DFT results

Q: What does r2SCAN meta-GGA give for a defect pair of a P antisite on the In site and a substitutional Be impurity at the In site in zinc-blende InP (charge -1, Cs symmetry, local vibrational mode: the 4th highest of 13 found about its light atoms) (remark: further local modes may be missing; the cell may be too small; may lie within the host's longitudinal optical band)?
A: The fraction of the mode's kinetic energy localized on the defect's P atom is 0.39, the kinetic-energy fraction of the mode carried by the higher-contributing of 2 P atoms 2.32 Å from the defect's P is 0.22, the E_kin(atom)/E_kin(mode) for P at 2.32 Å from the defect P (smaller ratio of 2 such atoms) is 0.19, the fraction of the mode's kinetic energy on a P atom 2.24 Å from the defect's Be atom is 0.08 and the displacement angle θ relative to ⟨110⟩ (defect P) is 2 °.

Q: What does r2SCAN meta-GGA give for a defect pair of a N self-interstitial and a substitutional Al impurity at the Ga site in hexagonal GaN (charge +1, Cs symmetry, local vibrational mode: the highest of 6, mainly a stretch of N-N)?
A: The fraction of the mode's kinetic energy localized on the defect's N atom is 0.51, the fraction of the mode's kinetic energy on one N atom 1.27 Å from the defect N atom is 0.49 and the angle between the c axis and the displacement of the defect N atom is 53 °.

Task: estimate the r2SCAN meta-GGA result for a defect pair of an O interstitial and a substitutional Sc impurity at the Si site in 4H-SiC (4H polytype, charge -1, Cs symmetry, local vibrational mode: the highest of 3, an asymmetric C-O-Si stretch).
Answer: fraction of the mode's kinetic energy localized on the defect's O atom 0.58, fraction of the mode's kinetic energy on a C atom 1.41 Å from the defect's O atom 0.35, fraction of the mode's kinetic energy on a Si atom 1.61 Å from the defect's O atom 0.04 and angle between the c axis and the displacement of the defect O atom 80 °